Simulation summary

a collision-limit estimate on ωB97M(2)//PBE0-D3(BJ) gives the gas-phase reaction Co(CO)2(NO)(NMe3) → Co(CO)2(NO) + NMe3 (remark: not checked against measurements) a log10 of an upper bound on the high-pressure rate constant in s⁻¹ (200 °C) of 3.1, a log10 of an upper bound on the high-pressure rate constant in s⁻¹ (300 °C) of 5.9 and a log10 of an upper bound on the high-pressure rate constant in s⁻¹ (400 °C) of 7.9. a collision-limit estimate on ωB97M(2)//PBE0-D3(BJ) gives the gas-phase reaction As(SMe)3 → As(SMe)2 + SMe (remark: not checked against measurements) a log10 of an upper bound on the high-pressure rate constant in s⁻¹ (200 °C) of -7.7, a log10 of an upper bound on the high-pressure rate constant in s⁻¹ (300 °C) of -3.0 and a log10 of an upper bound on the high-pressure rate constant in s⁻¹ (400 °C) of 0.2. a collision-limit estimate on CCSD(T)//PBE0-D3(BJ) gives the gas-phase reaction CH2F2 → CHF2 + H (remark: not checked against measurements) a log10 of an upper bound on the high-pressure rate constant in s⁻¹ (200 °C) of -29.8, a log10 of an upper bound on the high-pressure rate constant in s⁻¹ (300 °C) of -21.6 and a log10 of an upper bound on the high-pressure rate constant in s⁻¹ (400 °C) of -15.8. a collision-limit estimate on CCSD(T)//PBE0-D3(BJ) predicts that the gas-phase reaction GeMe4 → GeMe3 + Me (remark: not checked against measurements) has a log10 of an upper bound on the high-pressure rate constant in s⁻¹ (200 °C) of -18.4, a log10 of an upper bound on the high-pressure rate constant in s⁻¹ (300 °C) of -11.9 and a log10 of an upper bound on the high-pressure rate constant in s⁻¹ (400 °C) of -7.4. a collision-limit estimate on CCSD(T)//PBE0-D3(BJ) gives the gas-phase reaction GaHEt2 → GaHEt + Et (remark: not checked against measurements) a log10 of an upper bound on the high-pressure rate constant in s⁻¹ (200 °C) of -13.2, a log10 of an upper bound on the high-pressure rate constant in s⁻¹ (300 °C) of -7.4 and a log10 of an upper bound on the high-pressure rate constant in s⁻¹ (400 °C) of -3.3. a collision-limit estimate on ωB97M(2)//PBE0-D3(BJ) gives the gas-phase reaction Mn(CF3)(CO)5 → Mn(CO)5 + CF3 (remark: not checked against measurements) a log10 of an upper bound on the high-pressure rate constant in s⁻¹ (200 °C) of -9.0, a log10 of an upper bound on the high-pressure rate constant in s⁻¹ (300 °C) of -4.2 and a log10 of an upper bound on the high-pressure rate constant in s⁻¹ (400 °C) of -0.8. a collision-limit estimate on ωB97M(2)//PBE0-D3(BJ) gives the gas-phase reaction [La(SMe)3]2 → 2 La(SMe)3 (remark: not checked against measurements) a log10 of an upper bound on the high-pressure rate constant in s⁻¹ (200 °C) of -12.9, a log10 of an upper bound on the high-pressure rate constant in s⁻¹ (300 °C) of -7.4 and a log10 of an upper bound on the high-pressure rate constant in s⁻¹ (400 °C) of -3.5. a collision-limit estimate on ωB97M(2)//PBE0-D3(BJ) predicts that the gas-phase reaction AlBr3(NH3) → AlBr3 + NH3 (remark: not checked against measurements) has a log10 of an upper bound on the high-pressure rate constant in s⁻¹ (200 °C) of 0.7, a log10 of an upper bound on the high-pressure rate constant in s⁻¹ (300 °C) of 3.5 and a log10 of an upper bound on the high-pressure rate constant in s⁻¹ (400 °C) of 5.6.